Computed values

[r2SCAN+U] tetragonal Ca1 Cu4 Mn2 O8 [I4/mmm]: V/N = 13.3 Å3/atom
[r²SCAN] cubic O7 Os2 Sr2 [Fd-3m]: V/N = 13.0 Å3/atom
[r²SCAN] triclinic Ga2 Hf2 N1 [P1]: V/N = 15.1 Å3/atom
[r2SCAN+rVV10] monoclinic Pd5 Te4 [C2/m]: V/N = 21.8 Å3/atom